Computed values

Formula	System	Functional	Remark	Result
β-Si3N4(0001) with 6.0 OH and 6.0 NH per nm²	H2 adsorbed on a full inhibitor layer of bis(dimethylamino)dimethylsilane (bound by SiMe2(NMe2)2 + H* → SiC4H12N* + C2H7N; 2.0 per nm²), 1.50 nm² cell, gas at 10 Pa	transition-state theory on r2SCAN+rVV10	this method missed its lab check on layers' densities and losses; the slab has a lower form	lg θ_eq for molecular adsorption at 250 °C, with no reactions considered -6.3
Mo(110) (clean surface)	bis(ethylcyclopentadienyl)ruthenium adsorbed on a full inhibitor layer of acetic acid (bound by AcOH → C2H3O* + O* + ½ H2; 3.9 per nm²), 1.54 nm² surface unit cell, gas-phase pressure of 10 Pa	transition-state theory on optB88-vdW//r2SCAN+rVV10	not checked against measurements; with estimated vibrations	lg θ_eq for molecular adsorption at 250 °C, with no reactions considered -3.8
amorphous SiO2 film surface with an areal OH density of 4.1/nm²	WF6 adsorbed on a full inhibitor layer of (dimethylamino)trimethylsilane (bound by SiMe3(NMe2) + H* → SiC3H9* + C2H7N; 2.8 per nm²), 1.45 nm² surface unit cell, gas-phase pressure of 10 Pa	transition-state theory on rev-vdW-DF2//r2SCAN+rVV10	not checked against measurements; one patch of a glass that a learned potential made; the slab has a lower form; with estimated vibrations	lg θ_eq for molecular adsorption at 400 °C, with no reactions considered -10.5
bare W(110)	trichloro(cyclopentadienyl)hafnium adsorbed on a full inhibitor layer of butanethiol (bound by BuSH → C4H9* + S* + ½ H2; 2.7 per nm²), 1.48 nm² cell, gas at 10 Pa	transition-state theory on rev-vdW-DF2//r2SCAN+rVV10	not checked against measurements; with estimated vibrations	lg θ_eq for molecular adsorption at 250 °C, with no reactions considered -8.3
bare TiN(100)	bis(ethylcyclopentadienyl)ruthenium adsorbed on a full inhibitor layer of N,N-dimethylaniline (bound by PhNMe2 → C8H10N* + ½ H2; 2.2 per nm²), less one molecule per cell,, 1.78 nm² cell, gas at 10 Pa	transition-state theory on optB88-vdW//r2SCAN+rVV10	not checked against measurements; its electronic state is in doubt; with estimated vibrations	lg θ_eq for molecular adsorption at 250 °C, with no reactions considered -0.3
amorphous Al2O3 film surface with an areal OH density of 7.2/nm²	isopropoxodimethylaluminium adsorbed on a full inhibitor layer of (dimethylamino)trimethylsilane (bound by SiMe3(NMe2) + H* → SiC3H9* + C2H7N; 2.7 per nm²), less one molecule per cell,, 1.11 nm² surface unit cell, gas-phase pressure of 10 Pa	transition-state theory on optB88-vdW//r2SCAN+rVV10	not checked against measurements; one patch of a glass that a learned potential made; the slab has a lower form; with estimated vibrations	lg θ_eq for molecular adsorption at 250 °C, with no reactions considered 0.0
Ru(0001) (clean surface)	tetrakis(dimethylamido)hafnium adsorbed on a full inhibitor layer of trimethylamine (bound by NMe3 → C3H8N* + ½ H2; 3.2 per nm²), 1.57 nm² surface unit cell, gas-phase pressure of 10 Pa	transition-state theory on optB88-vdW//r2SCAN+rVV10	not checked against measurements; with estimated vibrations	lg θ_eq for molecular adsorption at 250 °C, with no reactions considered -6.9
Pt(111) (clean surface)	HfCl4 adsorbed on a full inhibitor layer of ethanol (bound by EtOH → C2H5O* + ½ H2; 4.2 per nm²), less one molecule per cell,, 1.67 nm² surface unit cell, gas-phase pressure of 10 Pa	transition-state theory on rev-vdW-DF2//r2SCAN+rVV10	not checked against measurements; with estimated vibrations	lg θ_eq for molecular adsorption at 250 °C, with no reactions considered -0.2
hydroxylated monoclinic ZrO2(-111) facet bearing 4.5 bridging OH groups per square nanometer	MoO2Cl2 adsorbed, 1.33 nm² surface unit cell, gas-phase pressure of 10 Pa	transition-state theory on HSE06-D3(BJ)//r2SCAN+rVV10	not checked against measurements; includes a rearrangement of the surface	lg θ_eq for molecular adsorption at 250 °C, with no reactions considered 0.0
amorphous TiO2 film surface with an areal OH density of 4.1/nm²	tricarbonyl(trimethylenemethane)ruthenium adsorbed on a full inhibitor layer of (dimethylamino)trimethylsilane (bound by SiMe3(NMe2) + H* → SiC3H9* + C2H7N; 3.4 per nm²), less one molecule per cell,, 1.46 nm² surface unit cell, gas-phase pressure of 10 Pa	transition-state theory on r2SCAN+rVV10	not checked against measurements; one patch of a glass that a learned potential made; with estimated vibrations	lg θ_eq for molecular adsorption at 250 °C, with no reactions considered -8.6
bare CoSi2(111), ending in a Si-Co-Si trilayer	tetrakis(dimethylamido)hafnium adsorbed, 1.10 nm² cell, gas at 10 Pa	transition-state theory on rev-vdW-DF2//r2SCAN+rVV10	not checked against measurements	lg θ_eq for molecular adsorption at 250 °C, with no reactions considered 0.0
clean (001) surface of C54-TiSi2	MoO2Cl2 adsorbed, 1.57 nm² surface unit cell, gas-phase pressure of 10 Pa	transition-state theory on optB88-vdW//r2SCAN+rVV10	not checked against measurements; the slab has a lower form	lg θ_eq for molecular adsorption at 250 °C, with no reactions considered 0.0
amorphous HfO2 film surface with an areal OH density of 6.7/nm²	1,2,4-triazole adsorbed, 1.19 nm² surface unit cell, gas-phase pressure of 10 Pa	transition-state theory on ωB97M-V//r2SCAN+rVV10	not checked against measurements; one patch of a glass that a learned potential made	lg θ_eq for molecular adsorption at 250 °C, with no reactions considered 0.0
bare Cu(111)	TaCl5 adsorbed on a full inhibitor layer of aniline (bound by aniline → C6H6N* + ½ H2; 5.4 per nm²), 1.48 nm² cell, gas at 10 Pa	transition-state theory on r2SCAN+rVV10	not checked against measurements; with estimated vibrations	lg θ_eq for molecular adsorption at 400 °C, with no reactions considered -10.8